Calculated properties

1. TaN (space group P-62m), F trapped at a vacancy of Ta, the lowest of the inequivalent Ta sites, F next to 3 Ta and 6 N: r2SCAN minimum F-Ta distance 2.06 Å, minimum F-N distance 2.35 Å, F offset from the closest perfect-lattice Ta position (a vacancy) 1.83 Å